First-principles data

## CaInN (P4/nmm), species: N2, start: crystal
r2SCAN results
remark: the crystal is unstable
N2 release energy: 1.01 eV per molecule

## CTiV2 (Cmcm)
r2SCAN results
formation energy per atom: -0.44 eV atom⁻¹

## Ti5C4N (R-3m)
r2SCAN results
formation energy per atom: -1.20 eV atom⁻¹

## F8Mo9O23 (Pc)
r²SCAN+U+rVV10 results
magnetic moment per atom: 0.00 μB per atom

## Hf2LiN3 (P-3m1), (0001) slab
r2SCAN results
surface formation energy: 0.83 J m-2

## HfO6Pb2 (Pbcn)
HSE06 results
computed Eg: 2.08 eV

## Nb4S7Se (P-3m1)
r²SCAN+rVV10 results
modulus of rigidity (G): 31 GPa
Young's modulus E: 77 GPa

## Li2Mg3Ni2AlO8 (P-1)
r²SCAN+U results
modulus of rigidity (G): 114 GPa
Young's modulus E: 278 GPa

## Al4Ge2Ni5 (P-3m1)
r2SCAN results
volume per atom: 12.6 Å^3/atom

## LiNaSnTe2 (Pnma)
r²SCAN+rVV10 results
volume per atom: 28.5 Å^3/atom

## NdPaO4 (P4/mmm)
r2SCAN results
volume per atom: 13.6 Å^3/atom

## Pt50SnBi (R-3)
r2SCAN results
volume per atom: 15.5 Å^3/atom